Computed values

DFT (PBEsol) predicts that VRuCoPt (Pmmm) has a density of states within about 0.2 eV of the Fermi level of 0.668 states/eV per atom, a mean Fermi velocity of 3.897 10⁵ m/s, a shear modulus (Hill average) of 180.3 GPa, a Young's modulus (Hill average) of 449.0 GPa, a Poisson's ratio (Hill average) of 0.245 and a longitudinal speed of sound in a polycrystal of 6.333 km/s.
DFT (r2SCAN) gives Sr2In2Se5 (Ima2) a density of 4.943 g/cm³, a mean distance to the nearest neighbour of 2.724 Å, a lattice constant a of 18.77 Å, a lattice constant b of 7.784 Å, a lattice constant c of 7.358 Å and a mean distance from the Se site to its first shell of neighbours of 2.815 Å.
DFT (PBEsol) predicts that AuScTe<sub>2</sub> (I-42d) has a hole mass (harmonic mean over directions) of 1.064 m_e.
DFT (r2SCAN) gives MgCrGaO<sub>4</sub> (Imma) (remark: not the ground state) an onset of strong absorption (10 per μm) of 4.762 eV, a reflectance at 589 nm of 12.37 %, a refractive index at 589 nm of 2.085, an extinction coefficient at 589 nm of 0.000, a refractive index at 193 nm of 2.124 and an extinction coefficient at 193 nm of 1.275.